## AlN [P63mc, hexagonal], WZ, uniaxial strain ⊥ (10-10), laterally clamped
r2SCAN results
in-plane normal stress (along [-12-10], at the highest stress, positive in tension): 9.24 GPa
in-plane normal stress (perpendicular to [-12-10] in the plane, at the highest stress, positive in tension): 11.6 GPa
shortest Al-N distance (among the unstrained crystal's neighbours, at the highest stress): 1.92 Å
longest Al-N distance (among the unstrained crystal's neighbours, at the highest stress): 2.20 Å